Calculated properties

| crystal | system | method | average bond length of Zr [angstrom] |
|---|---|---|---|
| oxygen-deficient tetragonal ZrO2 (P42/nmc), 1.56% of O sites vacant with no charge compensation | Zr32O63 cell, energetically most favorable orientation of this phase when held to the polar phase's (111) plane at +2% equibiaxial strain | r2SCAN+rVV10 | 2.149 |